| Compound | Symmetry | Theory | Result |
|---|---|---|---|
| (02$\bar{2}$1) OsTa$_{2}$V$_{3}$ surface | No. 166 | r2SCAN | γ$_{surf}$ 3.26 J m-2 |
| Y2ZnS4 | Pnma | r2SCAN | rigidity modulus 29 GPa; Young's modulus 78 GPa |